Simulation summary

[HSE06@PBE] corundum-type Ga2O3, (0001) face, 4.5 Å thick film: E_vac − E_CBM = 3.31 eV [experimental value: Ga2O3 (C2/m): electron affinity = 4 eV]
[DFT-PBE] PbSn4Se5 (space group I4/mmm): a-axis length = 4.301 Å, c = 30.43 Å